Simulation summary

formula, symmetry, system, method, remark, result
TaW3S3Se5, "Pm, no. 6", "V_S^{0} defect (site 1 of 3), 24 atoms per supercell, pure elements as reference", rVV10, -, formation energy E_f 3.20 eV
Li2AuSn2, "I41/amd, no. 141", "(001) face, slab thickness = 19.6 Å", r²SCAN+SOC, -, E_vac − EF 3.89 eV
Au3Cu, "R-3m, no. 166", "(11-20) face, slab thickness = 8.5 Å", DFT-LDA, -, "near-Fermi-level density of states (DOS, window half-width ≈ 0.2 eV) 0.312 states/eV per atom"
PbFCl-type BaFI, -, "S_I defect, with 12.5% sulfur", DFT (r2SCAN), -, total spin moment ms of the cell 1 μB; largest local magnetic moment (spin contribution) 0.521 μB
AlSb, -, "Mo_Al defect, site fraction 1/16", PBEsol+SOC, -, total spin moment ms of the cell 1 μB; largest local magnetic moment (spin contribution) 0.828 μB; maximum absolute local orbital moment 0.007 μB
Zn3CuSn3SiP8, "C2, no. 5", -, hybrid DFT (HSE06), -, "near-Fermi-level density of states (DOS, window half-width ≈ 0.4 eV) 0.180 states/eV per atom"
TaRuCo2, "I4/mmm, no. 139", -, DFT-LDA, -, "near-Fermi-level density of states (DOS, window half-width ≈ 0.4 eV) 1.095 states/eV per atom"
Ti6Al2N, P-3m1, "Ga substituting for Al, 1 in 6", DFT-LDA, doubtful: it includes the strain energy of another functional's geometry, substitution energy E_sub -0.31 eV